| Crystal | Space group | Method | Remark | Energy of mixing ΔE_mix (reference states: CuAuInAlTe4 and AgAuInAlTe4, both in space group I-4) [meV atom⁻¹] |
|---|---|---|---|---|
| AgAl2Au2CuIn2Te8 | C2 | optB88-vdW | doubtful: it includes the strain energy of another functional's geometry | 1.968 |